Calculated properties

(001)-oriented monoclinic HfO2 after surface hydroxylation (7.6 × 10¹⁴ OH/cm² in bridging sites), C atom (in C9H24HfN3; bonded to 3 H and N; one of 3 alike) of the adsorbed product of the step O-H* + Hf(NEtMe)4 → O-Hf(NEtMe)3* + HNEtMe, surface coverage 0.95 nm⁻² / PBEsol ΔSCF on r2SCAN+rVV10 geometries (remark: its lab check passed, but had no case like this; the product may have lower forms) / core-level C 1s binding energy (from the vacuum level of the adsorbate-free surface, calibrated to one measured line): 290.03 eV
an O vacancy in amorphous In-Ga oxide (In:Ga = 1:2), 180-atom sample no. 4, Fermi level at the conduction band minimum, against ½O2 / r²SCAN (remark: a learned potential made the glass; not checked against measurements; corrected for the glass's own relaxation) / lowest formation energy plus long-range migration barrier (charge +2): 3.33 eV
reaction cymene* + O* → cyclo[C(C(CH3)2)CHCHC(CH3)CHCH]* + OH* on Ru(10-11), cymene: p-cymene / RPBE//rev-vdW-DF2 (remark: not checked against measurements) / reaction energy (each species adsorbed separately): 0.33 eV
charge-compensated Al-doped tetragonal HfO2 (P42/nmc) with Al on 6.25% of cation sites and vacancies on 1.56% of O sites, lattice-matched to the polar phase's (001) plane under -1% biaxial strain, own minimum-energy orientation, cation disorder from a single Hf30Al2O63 SQS / GGA-PBEsol (remark: not checked against measurements; the tetragonal cell is distorted, and is tetragonal only on average) / shortest edge of the pseudocubic cell: 4.948 Å / middle edge of the pseudocubic cell: 5.081 Å / longest edge of the pseudocubic cell: 5.167 Å
gas-phase reaction TiCl4 + H2 → TiHCl3 + HCl / ωB97M(2)//PBE0-D3(BJ) (remark: not checked against measurements) / activation enthalpy at 298 K (one step, from separated reactants): 176.0 kJ/mol
gas-phase reaction [Y(NHMe)3]2 → 2 Y(NHMe)3 / a collision-limit estimate on ωB97M-V//PBE0-D3(BJ) (remark: not checked against measurements) / log10 of an upper bound on the high-pressure rate constant in s⁻¹ (200 °C): -8.3 / log10 of an upper bound on the high-pressure rate constant in s⁻¹ (300 °C): -3.5 / log10 of an upper bound on the high-pressure rate constant in s⁻¹ (400 °C): 0.0
amorphous InGaZnO4 (cooled at 3 K/ps), O atom (bonded to 2 In, 1 Ga and 1 Zn; 2.99 Å from the defect) at an O vacancy (charge +2; the missing O was bonded to 2 In and 2 Ga; nearest metals Ga at 2.0 Å, Ga at 2.3 Å, In at 2.5 Å, In at 2.5 Å and Ga at 3.0 Å) / r²SCAN (remark: such values missed their lab check; a learned potential made the glass) / quadrupole coupling C_Q of ¹⁷O: -1.25 MHz / field-gradient asymmetry η: 0.35
bare (110) face of tungsten, tricarbonyl(cycloheptatriene)molybdenum adsorbed on a full inhibitor layer of bis(dimethylamino)dimethylsilane (bound by SiMe2(NMe2)2 → SiC4H12N* + C2H6N*; 1.3 per nm²), less one molecule per cell,, supercell area 1.48 nm², p_gas = 10 Pa / transition-state theory on r2SCAN+rVV10 (remark: not checked against measurements; the adsorbed molecule has taken so much charge that it has all but reacted; with estimated vibrations) / log10 of the equilibrium fractional coverage by the intact molecule, ignoring reactions (250 °C): 0.0
zinc telluride (ZnTe), B on the Zn site, chemical potentials referenced to the elemental phases / r2SCAN+rVV10 with HSE06 band edges (remark: not checked against measurements) / formation energy with Fermi level in mid gap: 3.13 eV / most stable charge with Fermi level in mid gap: 1 e
6-cation-layer free-standing (10-10) slab of hexagonal wurtzite GaN (P63mc), 2×1 slab, coverage of 1 H2O per 33 Å² on each face / r2SCAN+rVV10 (remark: not checked against measurements; sensitive to the arrangement of H; the k-mesh can miss a band edge) / ionisation energy (mean of both faces): 4.52 eV / electron affinity (mean of both faces): 2.46 eV / calculated band gap (counting any surface states): 2.06 eV
tetragonal (P42/nmc) ZrO2 with Nb on 12.5% of the cation sites and compensating vacancies on 3.12% of the cation sites, stress-free, one quasi-random Zr27Nb4O64 cell / r2SCAN+rVV10 (remark: not checked against measurements; the tetragonal cell is distorted, and is tetragonal only on average) / Hill bulk modulus: 173 GPa / Hill shear modulus: 54 GPa
silanol-terminated SiO2 (α-cristobalite, (101) face) with 4.9 single ≡Si–OH sites per nm², Sn atom (in C4H12N2Sn; bonded to 2 N, and to O of the surface) of the adsorbed product of the step O-Sn(NMe2)3* + H → O-Sn(NMe2)2* + HNMe2 (earlier: Sn(NMe2)4 binds at O-H and loses NMe2 as HNMe2), surface coverage 0.61 nm⁻² / r2SCAN+rVV10 (remark: the product may have lower forms) / bond length Sn-N: 2.14 Å / bond length Sn-O (to the surface): 2.00 Å / height above the adsorbate-free surface's top heavy atom: 1.5 Å
a-In-Ga-Zn-O (In:Ga:Zn = 2:2:1) containing an Cl_i defect, charge -1, as a chloride ion, with Cl bonded to In at 2.61 Å, In at 2.62 Å, In at 2.90 Å / r²SCAN (remark: a learned potential made the glass) / highest harmonic wavenumber of the defect's atoms, with the host held: 276 cm-1 / Bader charge of that Cl: -0.69 e
the reaction CH3CCHC* → CH2CCHC* + H* on Al/Ir-terminated IrAl(110) / rev-vdW-DF2 / C-H distance in the transition state (breaking bond): 1.41 Å / magnitude of the transition state's imaginary frequency (rigid slab): 451 cm-1 / net Bader charge on the adsorbate in the transition state: -1.41 e / zero-point correction to the forward barrier: -0.11 eV
bare Cu(111) vs. methylated a-SiO2 as a SiOCH model (2.8 nm⁻² Si-CH3, 1.4 nm⁻² OH), initial uptake of tetraisopropoxohafnium with no inhibitor, P_prec = 10 Pa / transition-state theory on optB88-vdW//r2SCAN+rVV10 (no better than guessing on published processes) (remark: r2SCAN+rVV10 missed its lab check on sticking probabilities; first steps on ideal surfaces, not a film's selectivity; one patch of a glass that a learned potential made; the limits are for a further step that takes 1 s or no time; the slab may have a lower form; this approach missed its lab check on selectivity; uptake on Cu(111) may be too high) / lower limit of log10 of the uptake rate on Cu(111) over that on SiOCH (250 °C): -1.0 / lower limit of log10 of the uptake rate on Cu(111) over that on SiOCH (350 °C): -2.1 / upper limit of log10 of the uptake rate on Cu(111) over that on SiOCH (250 °C): 0.0 / upper limit of log10 of the uptake rate on Cu(111) over that on SiOCH (350 °C): -0.1
4H-SiC [P63mc], Bi migration by the vacancy mechanism, path: the lowest for long-range travel within one plane, on Si's site, paired with a vacancy of Si, charge +1 / r²SCAN (remark: not checked against measurements) / migration barrier: 6.49 eV
elementary step CH3C(CH3)NH* + * → CH3C(CH3)N* + H* on Al3Ta(110) with Al termination / RPBE//rev-vdW-DF2 (remark: not checked against measurements) / reaction energy (each species adsorbed separately): -0.08 eV
amorphous Si3N4 with 4.3×10¹⁴ cm⁻² NH2 and 4.3×10¹⁴ cm⁻² NH, reaction N-H* + SiHCl3 → N-SiCl3* + H2, supercell area 1.16 nm², p_gas = 10 Pa / transition-state theory on r2SCAN+rVV10 (remark: this method missed its lab check on sticking probabilities; includes a surface proton's move; its edge-sharing tetrahedra may be unusually reactive; one patch of a glass that a learned potential made; other bonds change too; the slab has a lower form; with estimated vibrations) / log10 of the prefactor of the reaction from the adsorbed state in s⁻¹ (250 °C): 12.8 / log10 of the rate constant of the reaction from the adsorbed state in s⁻¹ (250 °C): 4.2
M-phase (P21/c) ZrO2 (-101) film with 8 layers of metal ions and vacuum on both sides, after adsorption of 1 NH3 per 35 Å² on each of the two surfaces / PBEsol on r2SCAN+rVV10 geometries (remark: not checked against measurements; sensitive to the arrangement of H) / magnitude of the difference between its faces' vacuum levels: 0.01 eV
aqueous cleavage of the Si-O bond of Si(OH)2-O in the ring Si(OH)2O(Si(OH)2O)3 (a cluster model of SiO2) by water (helped by H3PO4), 3 additional explicit water molecules, 1 M etchant, associative mechanism / ωB97M-V/C-PCM//B3LYP-D4 (remark: this method missed its lab check) / Gibbs energy barrier at 25 °C (largest rise from the reactants or any minimum reached first): 80.8 kJ/mol / log10 of the Eyring rate per bond in s⁻¹ (25 °C, 1 mol/L of etchant): -1.4
amorphous Al2O3 with 7.2 OH per nm², bis(tert-butylimido)bis(dimethylamido)molybdenum adsorbed on a full inhibitor layer of bis(dimethylamino)dimethylsilane (bound by SiMe2(NMe2)2 + H* → SiC4H12N* + C2H7N; 1.8 per nm²), less one molecule per cell,, 1.11 nm² cell, gas at 10 Pa / transition-state theory on HSE06-D3(BJ)//r2SCAN+rVV10 (remark: not checked against measurements; crowded by its periodic images; it binds more strongly between the inhibitors; one patch of a glass that a learned potential made; rates may be too high at low temperature; the slab has a lower form; with estimated vibrations) / log10 of the equilibrium fractional coverage by the intact molecule, ignoring reactions (250 °C): -3.6
amorphous oxide of Ga and Zn in the atomic ratio 2:1, Ga atom (bonded to 4 O; 3.18 Å from the defect) at interstitial H (charge -1; as H on metal; nearest metals Ga at 1.6 Å, Zn at 1.8 Å, Ga at 2.9 Å, Ga at 3.2 Å and Zn at 3.2 Å) / r²SCAN (remark: such values missed their lab check; a learned potential made the glass; usually not the lowest form at this charge; includes a lasting rearrangement of the glass) / quadrupole coupling C_Q of ⁷¹Ga: 15.5 MHz / field-gradient asymmetry η: 0.75
Zr3Au2Al [Fd-3m], after r2SCAN structural relaxation / LAK + Boltzmann transport with a constant mean free path (remark: not checked against measurements) / transverse orbital magnetoresistance Δρ/ρ (averaged over three axes, with field times mean free path at 100 T nm): 6.9 % / transverse orbital magnetoresistance Δρ/ρ (averaged over three axes, with field times mean free path at 1000 T nm): 120 % / longitudinal orbital magnetoresistance Δρ/ρ (averaged over three axes, with field times mean free path at 100 T nm): 4.2 % / longitudinal orbital magnetoresistance Δρ/ρ (averaged over three axes, with field times mean free path at 1000 T nm): 49 %
orthorhombic cupric selenide, relaxed using the r2SCAN functional, a the shortest axis and c the longest / GGA-PBEsol / ballistic conductance per area (across the (001) plane): 0.134 ×10¹⁵ S/m² / ballistic conductance per area (across the (100) plane): 0.400 ×10¹⁵ S/m² / ballistic conductance per area (across the (010) plane): 0.367 ×10¹⁵ S/m² / ballistic conductance per area (across the (110) plane): 0.384 ×10¹⁵ S/m² / ballistic conductance per area (across the (101) plane): 0.391 ×10¹⁵ S/m² / ballistic conductance per area (across the (011) plane): 0.342 ×10¹⁵ S/m²
isolated Cu adatom at an Ti-alloyed A-type step edge on Cu(111) (Ti in alternate edge sites) / transition-state theory on r2SCAN+rVV10 with PBEsol's prefactor (remark: this method missed its lab check on barriers; the added element's arrangement is assumed) / rate per path of descending the step by a hop (25 °C): 2500 s⁻¹ / rate per path of descending the step by a hop (100 °C): 170000 s⁻¹ / rate per path of descending the step by a hop (250 °C): 2e+07 s⁻¹ / rate per path of descending the step by a hop (400 °C): 2.8e+08 s⁻¹
gas-phase dissociation NiCpH⁺ (rearranged) → NiH⁺ + Cp / ωB97M-V//ωB97X-D3(BJ) (remark: not checked against measurements; unsure, as CCSD(T) disagrees) / dissociation energy at 0 K: 4.33 eV
gold (Au) [Fm-3m], tensile axis ∥ [100], all other σij = 0 / r²SCAN (remark: past the first instability in r2SCAN) / true tensile stress (at 10% tensile strain): 4.99 GPa / true tensile stress (at 12.5% tensile strain): 6.45 GPa / true tensile stress (at 15% tensile strain): 7.94 GPa / true tensile stress (at 17.5% tensile strain): 9.34 GPa / true tensile stress (at 20% tensile strain): 10.5 GPa / true tensile stress (at 22.5% tensile strain): 11.4 GPa
bcc Mo(110)/Cl/bcc Mo(110) junction with 12.5 Cl atoms per nm², stack order bottom → top, close-packed rows ∥ / r²SCAN (remark: an idealized interface) / mean Bader charge of the interlayer's Cl atoms: -0.63 e / shortest Cl-Mo distance: 2.48 Å
the aqueous cleavage of the Sc-O bond of Sc(OH)F(H2O)-OSc(OH)2(H2O) (a cluster model of Sc2O3) by water, 3 further explicit waters, in pure water, hydrolysis / PBE0-D3(BJ)/SMD//B3LYP-D4 (remark: this method missed its lab check; the change with temperature is unreliable; the metal has fewer neighbors than in many solids, so may react far more easily than its film; the metal may hold too few waters; ωB97M-V's barriers on metals are below measured ones; forms with a further bridge, which can be much lower, were left out) / log10 of the Eyring rate per bond in s⁻¹ (80 °C, in pure water): 7.4 / log10 of the Eyring rate per bond in s⁻¹ (160 °C, in pure water): 8.4
germanium substituting for aluminum at the 180-degree domain wall on (21-30) in wurtzite AlN, kinked IDB*, kink spacing 2½ cells, migrating by kink motion, charge state +1, one defect per 82 Å² of wall / r2SCAN on r2SCAN+rVV10 geometries (remark: not checked against measurements; uncorrected for its images' field, which can attract the wall) / barrier for the wall to step through the defect (easier direction): 1.246 eV / barrier for the wall to step through the defect (harder direction): 1.248 eV / highest overall climb for the wall to pass the defect (easier direction): 1.330 eV / highest overall climb for the wall to pass the defect (harder direction): 1.335 eV
bond scission in SiCl2N(C(CH3)(NCH(CH3)2))(CH(CH3)2)* giving iPr-amd* + SiCl2* on CoSi(100) with mixed Co/Si termination, iPr-amd: N,N'-diisopropylacetamidinate / harmonic transition-state theory on optB88-vdW//rev-vdW-DF2 (remark: the same calculation in rev-vdW-DF2 missed its lab check on barriers) / log10 of the forward rate constant in s⁻¹ (200 °C): 11.3 / log10 of the forward rate constant in s⁻¹ (300 °C): 11.7 / log10 of the forward rate constant in s⁻¹ (400 °C): 11.9 / log10 of the backward rate constant in s⁻¹ (300 °C, per site at unit coverages): 10.1
reaction Ti(C6H6)2(g) + 3 Al(CH3)3(g) → Al3Ti(s) + 7/2 C6H6(g) + 9 H2(g) / optB88-vdW//rev-vdW-DF2 (remark: this method missed its lab check, putting depositions too far uphill) / electronic reaction energy: 2.38 eV / reaction free energy with each gas at 1 bar (200 °C): -2.47 eV / reaction free energy with each gas at 1 bar (300 °C): -3.21 eV / reaction free energy with each gas at 1 bar (400 °C): -3.97 eV